{"formula": "reaction NiCp(NO)* → Ni(cyclo[CCHCHCHCH])(NO)* + H* on Ni-terminated δ-Ni2Si(100) (axes b < a < c) precovered with 13.4 Si per nm²", "case": "1.05 nm² cell", "xc": "RPBE//rev-vdW-DF2", "remark": "an adsorbed state may be short-lived; the surface itself rearranges", "activation barrier from the adsorbed reactant [eV]": 1.88}